Computed values

Calculations on conduction-band electrons in SmIr₃B₂ (P6/mmm, No. 191) with HSE06 yield a Seebeck coefficient at 900 K (doping 1e+18 per cm³) of -15 μV/K, a Seebeck coefficient at 900 K (doping 1e+19 per cm³) of -15 μV/K, a Seebeck coefficient at 900 K (doping 1e+20 per cm³) of -15 μV/K and a Seebeck coefficient at 900 K (doping 1e+21 per cm³) of -16 μV/K.
Calculations on KLiCuF₆ (C2/m, No. 12) with r2SCAN yield a distance to the next valence band of its spin of 0.00 eV.
Calculations on Ni₂B(112) covered by Pt(111) with r2SCAN+rVV10 (remark: the work of adhesion missed its lab check) yield a work of separation of 4.07 J/m², a work of adhesion (at most twice the metal's surface energy) of 3.70 J/m² and a contact angle of 0 degrees.
Calculations on an Ac-site vacancy in AcSF (P4/nmm, No. 129) with HSE06 (remark: further charges may be stable) yield a transition level above valence band (+3/+1) of 0.53 eV.
With r2SCAN with HSE06 band edges, we obtain for F on O's site in Sr2DyNbO6 (P21/c) (site 4e at 0.18 0.02 0.27) (remark: further charges may be stable; 4f levels left out) a transition level below conduction band (+1/0) of 0.50 eV.
With r2SCAN, we obtain for rutile MoO₂ a Curie temperature of 486 K, a mean field temperature of 756 K and a Curie Weiss temperature of 756 K.
With r2SCAN, we obtain for the 193Ir Mössbauer spectrum of HfNi2Ir (P4/mmm) a quadrupole splitting (Ir) of -1.99 mm/s, a field gradient Vzz (Ir) of -12.9 ×10²¹ V/m² and a field gradient's asymmetry (Ir) of 0.00.
With r2SCAN, we obtain for the 193Ir Mössbauer spectrum of K3Ir2H9 (P63/mmc) a quadrupole splitting (Ir) of -3.37 mm/s, a field gradient Vzz (Ir) of -21.8 ×10²¹ V/m² and a field gradient's asymmetry (Ir) of 0.00.